Computed values

| Crystal | Symmetry | Method | Remark | Energy relative to the C2/m ordering with 56% unlike pairs [meV per atom] |
|---|---|---|---|---|
| Sn3S2Se4 | Cm, no. 8 | r²SCAN+rVV10 | doubtful: it includes the strain energy of another functional's geometry | 3.016 |